Computed values

CdSe (#216), coherent twin boundary on (111), rotation twin, repeat distance 36 Å along the normal by TASK on r2SCAN geometries (remark: not checked against measurements; a shift away from the gap comes only from the repetition) -> computed BGN -0.006 eV, valence band edge shift with respect to the perfect crystal 0.002 eV, conduction band offset relative to the perfect crystal (positive upward) 0.008 eV